Calculated properties

HoCoGe2 (space group Cmcm), (010) facet, outermost layer Ge, subsurface Ho / DFT-r2SCAN / work function 4.79 eV
YV6Sn6 (space group P6/mmm), (10-10) facet, outermost layer 2 Sn, subsurface 4 V / DFT-r2SCAN / work function 4.27 eV
Fe3Co4Si (space group I4/mmm), (101) facet, outermost layer Co, subsurface Si / DFT-r2SCAN / work function 4.17 eV
La3In4Ge (space group I4/mcm), (101) surface, ending in In over LaIn / DFT-r2SCAN / work function 3.54 eV
CaGaGe (space group P63/mmc), (10-14) facet, outermost layer Ga, subsurface Ge, Ge, Ga and 4 Ca / DFT-r2SCAN / work function 3.85 eV
T2-phase Ta5GeB2, (101) facet, outermost layer half a layer of Ta, subsurface Ta and B / DFT-r2SCAN / work function 3.74 eV
PrAu2In (space group Fm-3m), (100) surface, ending in PrIn over 2 Au / DFT-r2SCAN / work function 3.24 eV
BaSr2FeO5 (space group Immm), (013) facet, outermost layer FeO, subsurface O / DFT-r2SCAN / work function 4.01 eV
Bi5Cu4S10 (space group C2/m), (20-1) facet, outermost layer S, subsurface Bi / DFT-r2SCAN / work function 5.11 eV
AlTi2O5 (space group Cmcm), (001) facet, outermost layer Ti, subsurface O / DFT-r2SCAN / work function 3.64 eV
La3NiSi3 (space group Imm2), (001) facet, outermost layer La, subsurface Si and Ni / DFT-r2SCAN / work function 2.45 eV
Ti6Pt7Al16 (space group Fm-3m), (110) surface, ending in TiAl2 (out of Ti2Al2) over 2 Al / DFT-r2SCAN / work function 4.52 eV